With r²SCAN, we obtain for KCo2P2 in I4/mmm a ΔHf of -0.60 eV per atom. With PET-OMat-S (machine-learned potential), we obtain for NiCu3In2 in P-3m1 a ΔHf of 0.01 eV per atom. With HSE, we obtain for Li3TaSSe3 in R3m a ΔHf of -1.20 eV per atom. With SevenNet-0 (machine-learned potential), we obtain for gallium orthoniobate in F-43m a ΔHf of -2.26 eV per atom. Calculations on AgSeF6 in Fm-3m with r²SCAN yield a ΔHf of -1.55 eV per atom. Calculations on K3BrCl2F6 in C2/m with PET-MAD-S 1.6 (machine-learned potential) yield a ΔHf of -1.87 eV per atom. With DFT-LDA, we obtain for TiSi3C4 in R3m (remark: doubtful: it includes the strain energy of another functional's geometry) a ΔHf of -0.16 eV per atom. With GGA-PBEsol, we obtain for Ba2La2O2S3 in C2/m (remark: doubtful: it relaxed to a cell whose proportions differ from the given one's by over 8%) a ΔHf of -2.59 eV per atom. With r2SCAN+D3(BJ)-ATM, we obtain for SrCaHf2N4 in P4mm a ΔHf of -1.65 eV per atom. With PBEsol+D3(BJ), we obtain for Au2InAlS2Se2 in C2 (remark: doubtful: it includes the strain energy of another functional's geometry) a ΔHf of -0.34 eV per atom. Calculations on OsPdAs in F-43m with GGA-PBEsol yield a ΔHf of 0.14 eV per atom. With optB86b-vdW, we obtain for Ni4InGe3 in Im-3m a ΔHf of -0.05 eV per atom. Calculations on In2Ga2As3Sb in Amm2 with OFR2 yield a ΔHf of -0.27 eV per atom. Calculations on CdHg3ZnSe5 in Imm2 with GGA-PBEsol yield a ΔHf of -0.36 eV per atom. Calculations on zinc diphosphide in P63/mmc with optB88-vdW yield a ΔHf of 0.11 eV per atom. In the lab, ZnP2 (phase not stated) shows a formation enthalpy of -101.7 kJ/mol (298 K, relative to white phosphorus). With PET-OMAD-S (machine-learned potential), we obtain for In2Al2AsP3 in P-4m2 a ΔHf of -0.34 eV per atom. With HSE, we obtain for BaCdSn in P63/mmc a ΔHf of -0.63 eV per atom. Calculations on palladium diantimonide in Pnnm with HSE yield a ΔHf of -0.44 eV per atom. Calculations on ordered NiGa0.5Al0.5 in P63/mmc with GGA-PBEsol yield a ΔHf of -0.50 eV per atom. With SCAN+rVV10, we obtain for In2AlNAs2 in I-4m2 a ΔHf of -0.20 eV per atom. With r²SCAN, we obtain for strontium tin oxide in R-3c a ΔHf of -2.48 eV per atom. With PET-MAD-S 1.6 (machine-learned potential), we obtain for Al3AsSb2 in Imm2 a ΔHf of -0.36 eV per atom. Calculations on Be3Hg2ZnSe6 in P3m1 with r²SCAN yield a ΔHf of -0.58 eV per atom. Calculations on MgGa2Se3Te in P1 with rMS-RPBEl yield a ΔHf of -0.68 eV per atom.